Relaxed structures from a DFT study of Co on Si's site at the perfect 60° dislocation in Si (Fd-3m)

They can include metastable forms and reference structures, such as a clean host or a free molecule. Learned potentials proposed many of the starting structures, and made any amorphous part.

The defect in the perfect supercell (CoSi575, charge +1), relaxed in r2SCAN:
576
Lattice="20.0042 -18.8602 0 20.0042 18.8602 0 0 0 15.3993" pbc="T T T"
Si 20.007 -16.501 0.001
Si 22.23 -15.714 0
Si 15.561 -13.357 0
Si 22.232 -13.356 0
Si 17.785 -12.572 0
Si 24.456 -12.57 0
Si 11.114 -10.216 0
Si 17.786 -10.214 0
Si 13.338 -9.431 0
Si 20.01 -9.429 0
Si 26.687 -9.421 0.001
Si 13.337 -7.073 0
Si 20.012 -7.071 0
Si 8.888 -6.289 0
Si 15.561 -6.288 0
Si 22.238 -6.285 -0.001
Si 8.89 -3.931 0
Si 15.56 -3.93 0
Si 22.23 -3.928 0
Si 35.565 -3.934 0.008
Si 31.105 -3.153 0.025
Si 4.444 -3.145 0
Si 11.113 -3.147 0
Si 17.783 -3.144 0
Si 24.452 -3.142 0
Si 4.444 -0.787 0
Si 11.113 -0.789 0
Si 17.782 -0.786 0.001
Si 24.448 -0.785 0
Si 37.788 -0.785 0.002
Si 0.002 0.002 0
Si 6.667 -0.003 0
Si 13.336 -0.005 0.001
Si 20.004 0.001 0
Si 26.67 0.002 0.001
Si 33.345 0 0.006
Si 6.667 2.355 0
Si 13.336 2.353 0.002
Si 20.003 2.358 0.001
Si 26.67 2.359 0
Si 33.343 2.363 0.001
Si 8.89 3.137 0
Si 15.558 3.139 0.001
Si 22.226 3.144 0
Si 28.893 3.143 0.001
Si 35.567 3.144 0.001
Si 8.889 5.495 0.002
Si 15.56 5.497 0.002
Si 22.225 5.502 0
Si 28.895 5.502 0
Si 11.114 6.265 -0.001
Si 17.78 6.287 -0.001
Si 24.447 6.288 0
Si 31.118 6.286 0
Si 11.11 8.626 0.006
Si 24.446 8.645 0
Si 19.999 9.431 -0.001
Si 26.67 9.429 0
Si 19.996 11.788 0
Si 26.669 11.787 0
Si 22.22 12.573 0.001
Si 22.225 14.93 0
Si 17.783 15.717 -0.001
Si 32.225 -6.294 1.85
Si 18.896 -15.714 1.925
Si 18.897 -13.357 1.925
Si 25.563 -13.36 1.925
Si 14.45 -12.573 1.925
Si 21.121 -12.571 1.925
Si 14.45 -10.215 1.925
Si 21.123 -10.213 1.923
Si 27.789 -10.217 1.925
Si 10.001 -9.431 1.925
Si 16.674 -9.43 1.925
Si 23.348 -9.427 1.923
Si 30.008 -9.423 1.924
Si 10.001 -7.074 1.926
Si 16.675 -7.072 1.925
Si 23.363 -7.071 1.916
Si 30.009 -7.066 1.925
Si 12.225 -6.289 1.926
Si 18.899 -6.286 1.924
Si 25.595 -6.287 1.91
Si 5.554 -3.931 1.925
Si 12.225 -3.931 1.925
Si 18.895 -3.928 1.925
Si 25.565 -3.93 1.923
Si 32.235 -3.936 1.933
Si 7.778 -3.146 1.925
Si 14.448 -3.146 1.925
Si 21.118 -3.143 1.925
Si 27.785 -3.144 1.927
Si 34.452 -3.141 1.926
Si 1.11 -0.787 1.925
Si 7.778 -0.788 1.925
Si 14.448 -0.788 1.926
Si 21.115 -0.785 1.925
Si 27.782 -0.787 1.924
Si 34.456 -0.784 1.93
Si 3.333 -0.001 1.925
Si 10.001 -0.004 1.925
Si 16.67 -0.001 1.926
Si 23.338 0.001 1.926
Si 30.004 -0.004 1.931
Si 36.678 0.003 1.926
Si 3.334 2.357 1.925
Si 10.001 2.354 1.926
Si 16.67 2.357 1.927
Si 23.337 2.359 1.926
Si 30.009 2.358 1.922
Si 36.678 2.36 1.926
Si 5.557 3.142 1.925
Si 12.224 3.137 1.926
Si 18.892 3.144 1.926
Si 25.559 3.145 1.926
Si 32.23 3.144 1.927
Si 12.223 5.496 1.928
Si 18.89 5.502 1.925
Si 25.559 5.502 1.925
Si 32.231 5.503 1.925
Si 7.781 6.285 1.926
Si 14.44 6.291 1.917
Si 21.113 6.288 1.925
Si 27.782 6.286 1.926
Si 21.11 8.645 1.924
Si 27.782 8.644 1.925
Si 14.445 8.655 1.927
Si 16.662 9.44 1.915
Si 23.333 9.431 1.925
Si 16.621 11.796 1.897
Si 23.331 11.788 1.925
Si 18.86 12.574 1.909
Si 25.556 12.572 1.926
Si 18.889 14.931 1.924
Si 21.113 15.716 1.924
Si 22.228 -15.716 3.85
Si 22.229 -13.359 3.85
Si 17.785 -12.571 3.85
Si 24.452 -12.573 3.85
Si 11.115 -10.216 3.85
Si 17.787 -10.214 3.849
Si 24.454 -10.216 3.849
Si 20.011 -9.429 3.849
Si 26.677 -9.43 3.849
Si 20.017 -7.071 3.846
Si 26.679 -7.072 3.849
Si 22.243 -6.286 3.844
Si 8.889 -3.931 3.85
Si 22.231 -3.929 3.849
Si 4.442 -3.145 3.849
Si 11.113 -3.146 3.85
Si 24.453 -3.144 3.849
Si 4.443 -0.788 3.85
Si 24.451 -0.787 3.849
Si 0.001 0.001 3.85
Si 6.666 -0.002 3.85
Si 6.667 2.355 3.85
Si 26.672 2.357 3.85
Si 8.889 3.141 3.85
Si 15.555 3.148 3.848
Si 15.554 5.51 3.849
Si 28.896 5.5 3.848
Si 17.776 6.292 3.847
Si 11.111 8.643 3.848
Si 17.771 8.65 3.847
Si 13.327 9.44 3.846
Si 19.995 9.434 3.847
Si 13.329 11.796 3.818
Si 19.979 11.79 3.841
Si 15.548 12.576 3.843
Si 22.209 12.573 3.845
Si 22.222 14.93 3.849
Si 17.78 15.719 3.849
Si 20.006 -16.502 3.85
Si 15.562 -13.357 3.85
Si 13.338 -9.431 3.85
Si 13.339 -7.073 3.85
Si 8.887 -6.289 3.851
Si 15.564 -6.288 3.851
Si 28.899 -6.286 3.851
Si 15.561 -3.93 3.85
Si 28.896 -3.93 3.85
Si 35.562 -3.927 3.851
Si 17.783 -3.143 3.851
Si 31.117 -3.146 3.852
Si 11.113 -0.788 3.85
Si 17.782 -0.785 3.851
Si 31.121 -0.788 3.852
Si 37.787 -0.784 3.851
Si 13.336 -0.003 3.85
Si 20.004 0.001 3.851
Si 26.672 0 3.85
Si 33.341 0.002 3.852
Si 13.335 2.355 3.851
Si 20.003 2.359 3.851
Si 33.343 2.36 3.851
Si 22.225 3.145 3.851
Si 28.895 3.141 3.85
Si 35.566 3.146 3.85
Si 8.89 5.498 3.85
Si 22.224 5.503 3.851
Si 11.111 6.286 3.85
Si 24.447 6.288 3.85
Si 31.118 6.287 3.85
Si 24.444 8.645 3.85
Si 26.668 9.429 3.851
Si 26.666 11.786 3.852
Si 18.895 -15.715 5.775
Si 18.896 -13.358 5.775
Si 25.562 -13.361 5.775
Si 14.45 -12.572 5.775
Si 21.119 -12.572 5.775
Si 14.452 -10.214 5.775
Si 21.121 -10.215 5.775
Si 27.785 -10.218 5.774
Si 10.002 -9.431 5.775
Si 16.676 -9.429 5.775
Si 23.344 -9.429 5.775
Si 10.001 -7.073 5.775
Si 16.68 -7.072 5.775
Si 23.345 -7.072 5.775
Si 30.009 -7.072 5.774
Si 12.226 -6.288 5.775
Si 18.906 -6.287 5.775
Si 25.566 -6.286 5.775
Si 32.228 -6.287 5.775
Si 5.553 -3.931 5.774
Si 12.225 -3.931 5.775
Si 18.897 -3.929 5.775
Si 25.563 -3.929 5.775
Si 32.23 -3.931 5.775
Si 7.777 -3.146 5.774
Si 14.448 -3.145 5.775
Si 21.119 -3.144 5.775
Si 27.784 -3.143 5.775
Si 34.45 -3.141 5.775
Si 1.111 -0.786 5.775
Si 7.778 -0.788 5.774
Si 14.448 -0.787 5.775
Si 21.117 -0.786 5.775
Si 27.784 -0.786 5.775
Si 34.454 -0.784 5.775
Si 3.334 -0.001 5.775
Si 10.001 -0.003 5.775
Si 16.669 0.004 5.774
Si 23.34 -0.001 5.775
Si 30.006 0 5.775
Si 36.676 0.002 5.775
Si 3.334 2.357 5.775
Si 10.001 2.355 5.775
Si 16.667 2.364 5.775
Si 23.338 2.357 5.775
Si 30.009 2.357 5.775
Si 36.677 2.36 5.775
Si 5.557 3.142 5.775
Si 12.223 3.142 5.775
Si 18.89 3.148 5.775
Si 25.56 3.144 5.775
Si 32.23 3.145 5.775
Si 12.223 5.5 5.775
Si 18.887 5.507 5.775
Si 25.56 5.501 5.774
Si 32.231 5.502 5.775
Si 7.779 6.285 5.775
Si 14.441 6.293 5.775
Si 21.11 6.291 5.775
Si 27.783 6.284 5.775
Si 21.105 8.648 5.774
Si 27.783 8.642 5.775
Si 14.443 8.653 5.775
Si 10.002 9.431 5.774
Si 16.664 9.435 5.774
Si 23.33 9.432 5.775
Si 16.658 11.791 5.775
Si 23.319 11.788 5.774
Si 18.881 12.575 5.775
Si 25.548 12.572 5.775
Si 18.889 14.932 5.775
Si 21.113 15.717 5.775
Si 20.006 -16.502 7.699
Si 22.229 -15.716 7.7
Si 15.562 -13.357 7.699
Si 22.229 -13.359 7.7
Si 17.786 -12.571 7.7
Si 24.452 -12.573 7.7
Si 11.115 -10.215 7.7
Si 17.788 -10.214 7.7
Si 24.455 -10.216 7.7
Si 13.338 -9.43 7.699
Si 20.012 -9.428 7.701
Si 26.677 -9.43 7.7
Si 13.339 -7.073 7.699
Si 20.017 -7.071 7.703
Si 26.68 -7.072 7.7
Si 8.887 -6.289 7.698
Si 15.564 -6.288 7.699
Si 22.243 -6.286 7.706
Si 28.899 -6.286 7.698
Si 8.889 -3.931 7.699
Si 15.561 -3.93 7.699
Si 22.231 -3.929 7.701
Si 28.896 -3.93 7.699
Si 35.562 -3.927 7.699
Si 4.442 -3.145 7.7
Si 11.113 -3.146 7.699
Si 17.784 -3.143 7.699
Si 24.453 -3.144 7.7
Si 31.117 -3.146 7.697
Si 4.444 -0.788 7.7
Si 11.113 -0.788 7.699
Si 17.782 -0.785 7.698
Si 24.451 -0.787 7.7
Si 31.121 -0.788 7.697
Si 37.787 -0.784 7.699
Si 0.001 0.001 7.7
Si 6.667 -0.002 7.699
Si 13.336 -0.003 7.699
Si 20.005 0.001 7.699
Si 26.672 0 7.699
Si 33.341 0.003 7.698
Si 6.667 2.355 7.699
Si 13.335 2.356 7.698
Si 20.003 2.359 7.698
Si 26.672 2.358 7.7
Si 33.343 2.36 7.699
Si 8.89 3.141 7.699
Si 15.555 3.149 7.701
Si 22.225 3.145 7.699
Si 28.895 3.14 7.699
Si 35.566 3.146 7.699
Si 8.89 5.498 7.699
Si 15.554 5.51 7.701
Si 22.224 5.503 7.698
Si 28.896 5.5 7.701
Si 11.111 6.285 7.699
Si 17.776 6.292 7.702
Si 24.447 6.288 7.699
Si 31.119 6.287 7.699
Si 11.111 8.643 7.7
Si 24.444 8.645 7.699
Si 17.771 8.651 7.702
Si 13.327 9.44 7.703
Si 19.995 9.434 7.702
Si 26.669 9.429 7.699
Si 13.329 11.796 7.732
Si 19.979 11.79 7.709
Si 26.666 11.787 7.697
Si 15.548 12.576 7.706
Si 22.209 12.573 7.704
Si 22.222 14.93 7.7
Si 17.78 15.719 7.7
Si 18.896 -15.714 9.624
Si 18.897 -13.357 9.625
Si 25.562 -13.36 9.624
Si 14.45 -12.573 9.624
Si 21.12 -12.571 9.625
Si 14.45 -10.215 9.624
Si 21.123 -10.213 9.626
Si 27.789 -10.217 9.624
Si 10.001 -9.431 9.624
Si 16.674 -9.43 9.624
Si 23.348 -9.427 9.626
Si 30.008 -9.423 9.624
Si 10.001 -7.073 9.623
Si 16.675 -7.072 9.625
Si 23.363 -7.071 9.633
Si 30.009 -7.066 9.624
Si 12.225 -6.289 9.624
Si 18.899 -6.286 9.625
Si 25.595 -6.287 9.639
Si 5.554 -3.931 9.624
Si 12.225 -3.931 9.624
Si 18.895 -3.928 9.624
Si 25.565 -3.93 9.626
Si 32.235 -3.936 9.617
Si 7.778 -3.146 9.624
Si 14.448 -3.146 9.624
Si 21.118 -3.142 9.624
Si 27.785 -3.144 9.623
Si 34.452 -3.141 9.624
Si 1.11 -0.787 9.624
Si 7.778 -0.788 9.624
Si 14.448 -0.788 9.623
Si 21.116 -0.785 9.624
Si 27.782 -0.786 9.625
Si 34.456 -0.784 9.619
Si 3.334 -0.001 9.624
Si 10.001 -0.004 9.624
Si 16.67 -0.001 9.623
Si 23.338 0.001 9.624
Si 30.004 -0.004 9.619
Si 36.678 0.003 9.624
Si 3.334 2.357 9.624
Si 10.001 2.354 9.623
Si 16.67 2.358 9.623
Si 23.337 2.359 9.624
Si 30.009 2.358 9.627
Si 36.678 2.36 9.623
Si 5.557 3.142 9.624
Si 12.224 3.137 9.623
Si 18.892 3.145 9.624
Si 25.559 3.145 9.623
Si 32.23 3.144 9.623
Si 12.223 5.496 9.621
Si 18.89 5.502 9.624
Si 25.559 5.502 9.624
Si 32.231 5.503 9.624
Si 7.781 6.285 9.623
Si 14.44 6.291 9.632
Si 21.113 6.288 9.624
Si 27.782 6.286 9.624
Si 21.11 8.646 9.625
Si 27.782 8.644 9.624
Si 14.445 8.655 9.622
Si 16.662 9.44 9.634
Si 23.334 9.431 9.624
Si 23.331 11.788 9.624
Si 18.86 12.575 9.64
Si 25.556 12.572 9.624
Si 18.889 14.931 9.625
Si 21.113 15.716 9.625
Si 32.225 -6.294 9.7
Si 16.621 11.796 9.652
Si 20.007 -16.501 11.549
Si 22.23 -15.714 11.549
Si 15.562 -13.357 11.549
Si 22.232 -13.356 11.55
Si 17.785 -12.572 11.549
Si 24.456 -12.57 11.549
Si 11.114 -10.216 11.549
Si 17.786 -10.214 11.55
Si 13.338 -9.431 11.549
Si 20.01 -9.428 11.55
Si 26.687 -9.421 11.548
Si 13.337 -7.073 11.549
Si 20.012 -7.071 11.55
Si 8.888 -6.289 11.549
Si 15.562 -6.288 11.549
Si 8.89 -3.931 11.549
Si 15.56 -3.93 11.549
Si 22.23 -3.928 11.55
Si 35.565 -3.934 11.541
Si 31.105 -3.153 11.525
Si 4.444 -3.145 11.549
Si 11.113 -3.146 11.549
Si 17.783 -3.143 11.549
Si 24.452 -3.142 11.549
Si 4.444 -0.787 11.549
Si 11.113 -0.788 11.549
Si 17.782 -0.785 11.549
Si 24.448 -0.785 11.549
Si 37.788 -0.785 11.548
Si 0.003 0.002 11.55
Si 6.667 -0.003 11.549
Si 13.336 -0.005 11.549
Si 20.004 0.001 11.549
Si 26.671 0.002 11.548
Si 33.345 0 11.544
Si 6.667 2.355 11.549
Si 13.336 2.353 11.548
Si 20.003 2.358 11.549
Si 26.67 2.359 11.549
Si 33.343 2.363 11.548
Si 8.89 3.137 11.549
Si 15.558 3.139 11.548
Si 22.226 3.145 11.549
Si 28.893 3.143 11.548
Si 35.567 3.144 11.548
Si 8.889 5.495 11.547
Si 15.56 5.498 11.548
Si 22.225 5.502 11.549
Si 28.895 5.502 11.549
Si 17.78 6.287 11.55
Si 24.447 6.288 11.549
Si 31.118 6.286 11.549
Si 11.11 8.626 11.543
Si 24.446 8.645 11.549
Si 26.67 9.429 11.549
Si 19.996 11.789 11.55
Si 26.669 11.787 11.549
Si 22.22 12.574 11.549
Si 22.225 14.931 11.549
Si 24.46 -10.211 11.552
Si 26.726 -7.065 11.572
Si 22.238 -6.285 11.55
Si 28.978 -6.292 11.588
Si 28.889 -3.934 11.551
Si 31.122 -0.77 11.555
Si 11.114 6.265 11.55
Si 17.777 8.645 11.552
Si 13.325 9.424 11.567
Si 20 9.432 11.55
Si 15.484 12.569 11.597
Si 17.782 15.717 11.55
Si 13.231 11.804 11.725
Si 18.896 -15.718 13.474
Si 18.895 -13.358 13.474
Si 25.567 -13.353 13.474
Si 14.45 -12.574 13.474
Si 21.12 -12.573 13.474
Si 14.449 -10.215 13.474
Si 21.121 -10.214 13.474
Si 27.788 -10.207 13.474
Si 10.001 -9.431 13.474
Si 16.674 -9.43 13.474
Si 23.345 -9.427 13.474
Si 10.001 -7.073 13.474
Si 16.674 -7.072 13.474
Si 23.352 -7.071 13.474
Si 30.221 -7.053 13.474
Si 12.225 -6.289 13.474
Si 18.899 -6.286 13.474
Si 25.579 -6.285 13.474
Si 5.555 -3.931 13.474
Si 12.225 -3.931 13.474
Si 18.895 -3.928 13.474
Si 25.563 -3.928 13.474
Si 32.229 -3.743 13.475
Si 34.479 -3.151 13.475
Si 7.778 -3.146 13.474
Si 14.448 -3.146 13.474
Si 21.118 -3.143 13.474
Si 27.785 -3.141 13.474
Si 1.113 -0.784 13.474
Si 7.778 -0.789 13.474
Si 14.448 -0.788 13.474
Si 21.115 -0.785 13.474
Si 27.778 -0.785 13.474
Si 34.447 -0.769 13.474
Si 3.336 0.002 13.474
Si 10.001 -0.005 13.474
Si 16.67 -0.001 13.474
Si 23.338 0.001 13.474
Si 30 -0.001 13.475
Si 36.682 -0.002 13.474
Si 3.337 2.361 13.474
Si 10 2.352 13.474
Si 16.67 2.357 13.474
Si 23.337 2.359 13.474
Si 30.006 2.362 13.474
Si 36.673 2.36 13.474
Si 5.561 3.146 13.474
Si 12.224 3.131 13.474
Si 18.892 3.143 13.474
Si 25.559 3.145 13.474
Si 32.23 3.141 13.475
Si 12.225 5.487 13.474
Si 18.892 5.501 13.474
Si 25.559 5.502 13.474
Si 32.23 5.502 13.474
Si 7.792 6.29 13.474
Si 14.445 6.266 13.475
Si 21.114 6.287 13.474
Si 27.782 6.286 13.474
Si 14.454 8.627 13.474
Si 21.112 8.645 13.474
Si 27.782 8.644 13.474
Si 10.027 9.426 13.474
Si 16.666 9.438 13.474
Si 23.335 9.43 13.474
Co 12.227 10.816 13.475
Si 16.665 11.796 13.474
Si 23.332 11.787 13.474
Si 18.888 12.575 13.474
Si 25.556 12.572 13.474
Si 18.893 14.932 13.474
Si 21.116 15.718 13.474
Si 13.231 11.805 15.224
Si 24.46 -10.211 15.396
Si 26.725 -7.065 15.377
Si 28.977 -6.292 15.361
Si 28.888 -3.935 15.398
Si 31.122 -0.77 15.394
Si 17.777 8.645 15.396
Si 13.325 9.424 15.381
Si 15.484 12.569 15.352
